DFT results

Compound; Space group; System; Theory; Calculated E_gap [eV]
SnGeSb₄Te₈; C2/m, monoclinic; +2% (100) biaxial strain; GLLB-SC; 0.3
Pb₃ZrTi₂O₉; Pmm2, orthorhombic; -; HSE; 3.4